{"compound": "zinc-blende AsGa", "space_group": "F4̄3m", "system": "carbon at an interstitial site, charge +1, spin 1/2, about C2v symmetry, nucleus: As with 4 Ga at 2.36 to 2.48 Å, 3.53 Å from the atom with the most spin, mean of 2 alike", "method": "r²SCAN on HSE06 geometries", "remark": "the isotropic part lacks core polarization; in a test radical the isotropic part was over 25% off the all-electron value", "⁷⁵As isotropic hyperfine coupling constant a_iso [MHz]": 40.9, "axial hyperfine interaction parameter b for ⁷⁵As (where A∥ = a + 2b) [MHz]": 10.1}
{"compound": "alpha-quartz SiO2", "space_group": "P3221", "system": "As on Si's site next to B on Si's site, charge -1, spin 1/2, about C1 symmetry, nucleus: As with 4 O at 1.75 to 1.89 Å, part of the defect and with the most spin", "method": "r²SCAN on HSE06 geometries", "remark": "this charge is never the stable one; the isotropic part lacks core polarization; in a test radical the isotropic part was over 25% off the all-electron value", "⁷⁵As isotropic hyperfine coupling constant a_iso [MHz]": 3561, "axial hyperfine interaction parameter b for ⁷⁵As (where A∥ = a + 2b) [MHz]": 76.4}
{"compound": "diamond cubic Si", "space_group": "Fd3̄m", "system": "defect pair of a substitutional arsenic impurity and a substitutional zinc impurity, charge +1, spin 1, about C3v symmetry, nucleus: As with 3 Si at 2.39 Å and 1 Zn at 2.44 Å, part of the defect, 2.44 Å from the atom with the most spin", "method": "HSE06", "remark": "the ground state is unsure; probably depends on the cell's size; rough, as it's sensitive to the k-mesh; the isotropic part lacks core polarization; in a test radical the isotropic part was over 25% off the all-electron value", "⁷⁵As isotropic hyperfine coupling constant a_iso [MHz]": -21.0, "axial hyperfine interaction parameter b for ⁷⁵As (where A∥ = a + 2b) [MHz]": -1.68}